ferroelectric lithium niobate, Ru_Li defect / HSE06 (remark: this charge state isn't settled) / r_min(Ru–O), charge state q = +7: 1.74 Å / Ru off-site displacement, q = +7: 0.18 Å / r_min(Ru–O), charge state q = +6: 1.72 Å / Ru off-site displacement, q = +6: 0.17 Å / r_min(Ru–O), charge state q = +5: 1.79 Å / Ru off-site displacement, q = +5: 0.17 Å
ferroelectric lithium tantalate [R3c, No. 161], Ru_i defect / HSE06 / r_min(Ru–O), charge state q = +5: 1.93 Å / r_min(Ru–O), charge state q = +4: 1.96 Å / r_min(Ru–O), charge state q = +3: 1.99 Å / r_min(Ru–O), charge state q = +2: 2.06 Å / r_min(Ru–O), charge state q = 0: 2.06 Å